First-principles data

## bare 4H-SiC(11-20), C atom (in CH3; bonded to 3 H, and to Si of the surface) of reacted SiMe3Cl (split into C2H6ClSi (on C and Si) and CH3 (on Si)), coverage 0.93 per nm²
HSE06 ΔSCF on r²SCAN+rVV10 geometries results
remark: not checked against measurements; other products may be lower
shift of the carbon 1s binding energy from that of carbon bonded to 3 H and one Si in trimethylsilyl chloride vapour: -1.38 eV

## (10-10)-oriented β-Si3N4 with 4.5 NH2 and 4.5 NH surface species per nm², band of the rock of CH3 bonded to Si (mixed with the antisymmetric Si-C stretch of CH3 bonded to Si; the 2nd highest in wavenumber of 3 such; 2 modes per cell) at the reacting site after the step N-H* + SiMe3(NMe2) → N-SiMe3* + HNMe2, 1.3 nm² cell
rev-vdW-DF2 results
remark: not checked against measurements; the product may have lower forms
infrared intensity per cell for polarization perpendicular to the surface: 5.7 km/mol

## polar orthorhombic (Pca21) Hf0.5Zr0.5O2 with Tb on 12.5% of the cation sites and compensating vacancies on 3.12% of the O sites, stress-free, one quasi-random Hf14Zr14Tb4O62 cell, uniform polarization reversal through the tetragonal structure
r²SCAN+rVV10 results
remark: not checked against measurements; the tetragonal structure is distorted; the reversed state isn't stable
kinetic barrier to reach the tetragonal polymorph: 24.0 meV per formula unit

## amorphous In-Ga-Zn oxide (In:Ga:Zn = 2:3:1), Ga atom (bonded to 4 O; 2.61 Å from the defect) at interstitial H (charge -1; as a hydroxyl; nearest metals Zn at 2.3 Å, Zn at 2.4 Å, Ga at 2.5 Å, Ga at 2.6 Å and Zn at 2.7 Å)
r2SCAN results
remark: not checked against measurements; a learned potential made the glass; metals trap two of the electrons, and in HSE06 such forms are almost never as stable as charge +1; without the cell's charged background, about 0.2 eV higher per unit of positive charge; with the core hole its sign may differ
initial-state Ga 1s core-level binding energy shift relative to the Ga average in the defect-free film: -0.49 eV
initial-state gallium 1s core-electron binding energy minus that of the same atom without the defect: -0.29 eV

## the aqueous cleavage of the Si-Ge bond of Si(GeH3)2(OH)-GeH3 (a cluster model of SiGe) by HF with H3O⁺, 3 further explicit waters, etchant at 1 mol/L, its parts already together, associative path
ωB97M-V/C-PCM//B3LYP-D4 results
remark: this method missed its lab check; ωB97M-V's barriers for Ge and SiGe are far above those from measured etch rates
overall free-energy barrier ΔG‡ (25 °C, largest climb from the reactants or any earlier minimum): 127.7 kJ/mol
log10 of the pseudo-first-order Eyring rate constant per bond in s⁻¹ at 25 °C and 1 mol/L preassociated etchant: -9.6

## gas-phase dissociation CoCp(PMe3)⁺ → Co(PMe3)⁺ + Cp
ωB97M-V//ωB97X-D3(BJ) results
remark: not checked against measurements
0 K dissociation energy: 3.28 eV

## gaseous SnCl3(SMe), name: trichloro(methanethiolato)tin
binary-encounter-Bethe (BEB) theory on G0W0 levels//ωB97X-D3(BJ) results
remark: not checked against measurements
total ionization cross section at an incident electron energy of 100 eV: 19.2 Å²
total ionization cross section at an incident electron energy of 200 eV: 14.6 Å²
total ionization cross section at an incident electron energy of 500 eV: 8.25 Å²
total ionization cross section at an incident electron energy of 1000 eV: 4.92 Å²

## amorphous-phase Ga2O3, O atom (neighbours Ga at 1.82 Å (which has 4 O), Ga at 1.86 Å (4 O), Ga at 1.95 Å (6 O); 3.97 Å from the defect) at interstitial H (charge -1; as H on metal; nearest metals Ga at 1.5 Å, Ga at 2.5 Å, Ga at 2.8 Å, Ga at 3.2 Å and Ga at 3.4 Å)
LAK ΔSCF on r²SCAN geometries results
remark: not checked against measurements; a learned potential made the glass; usually not the lowest form at this charge; without the cell's charged background, about 0.2 eV higher per unit of positive charge
ΔBE(O 1s) relative to the O mean in the defect-free film: -0.57 eV

## wurtzite GaN, interstitial molybdenum, charge +3, spin 3/2, about Cs symmetry, nucleus: Ga with 4 N at 1.91 to 2.02 Å, 2.81 Å from the atom with the most spin
HSE06 results
remark: the isotropic part lacks core polarization
⁶⁹Ga A-tensor eigenvalue of least magnitude: 5.82 MHz
⁶⁹Ga principal hyperfine coupling constant (second largest in magnitude): 6.61 MHz
largest-magnitude principal value of the ⁶⁹Ga hyperfine tensor: 7.26 MHz

## Cl-substituted α-quartz SiO2(0001) (1.4 O nm⁻² removed from the clean siloxane surface, 2 Cl added per O removed), reaction O(surface) + Cl2(g) → 2 Cl(surface) + 1/2 O2(g), 1.44 nm² cell
HSE06//r²SCAN+rVV10 results
remark: not checked against measurements; a rebuilt layer, which a real surface needn't reach
average reaction energy from zero to this coverage: 0.77 eV

## dissociation of adsorbed RuCl2(CO)3 to adsorbed RuCl2(CO)2 and CO on the Ru(0001) surface with CH3 preadsorbed at a coverage of 3.9 nm⁻², 1.02 nm² cell
RPBE//rev-vdW-DF2 results
ETS − E(gas-phase reactant): -1.57 eV
TS energy shift, covered minus clean surface, gas-referenced: 0.93 eV

## a-ZrO2/a-Al2O3 stack, Al atom (bonded to 4 O at 1.77 to 1.87 Å and 1 Al at 2.80 Å; 1.9 Å from the defect's centre; 3.8 Å into the amorphous Al2O3 from the interface) at an O vacancy (charge 0; 4.2 Å into the amorphous Al2O3 from the interface) in a stack
HSE06 ΔSCF results
remark: atoms' shifts narrowly missed their lab check; one small model of the interface; the frozen core made Al's shifts 12% off in test molecules
Al 2p core-level shift with respect to the mean binding energy in the interior of a-Al2O3 without the defect: -0.52 eV

## Bi substituted at the Ta position in non-crystalline Ta4N, mean over sites
r2SCAN results
remark: not checked against measurements; a learned potential made the glass; some hops differ from the host atom's; only 2 sites gave a value; sites were chosen for an easy hop of the host's atom
defect-pair binding energy with a neighbouring V_Ta (positive: attractive, negative: repulsive): 0.66 eV

## amorphous In-Ga-Zn oxide (In:Ga:Zn = 3:1:1), O atom (bonded to 3 In and 1 Ga; 2.88 Å from the defect) at an O vacancy with one H 4.0 Å away (charge -1; as H on metal; the missing O was bonded to 2 In and 2 Zn; the metals nearest to the vacant site are Ga at 1.6 Å, In at 1.6 Å, Zn at 2.1 Å, Ga at 3.2 Å and Zn at 3.4 Å)
LAK on r²SCAN geometries results
remark: such values missed their lab check; a learned potential made the glass; it may ionize in a larger cell; metals trap two of the electrons, and in HSE06 such forms are almost never as stable as charge +1
C_Q(¹⁷O): -1.78 MHz

## cubic SrTiO3, silver substituting for titanium
DD-RSH-CAM results
distance between Ag and its nearest neighbor O in the -3 charge state: 2.20 Å
Ag displacement from the ideal lattice site, charge state -3: 0.09 Å

## a shorted capacitor of wurtzite ZnO (0001) between C-ended TiC(111) electrodes, 8 cation planes thick, rock-salt TiC strained to fit the film, abrupt single-domain model
r²SCAN+rVV10 results
remark: not checked against measurements; the electrode is strained by up to 5.7%; an electrode reconstructed; a band edge is near the Fermi level in r2SCAN+rVV10, so carriers may spill into the film
mid-film out-of-plane polarization as a fraction of the bulk value: 103 %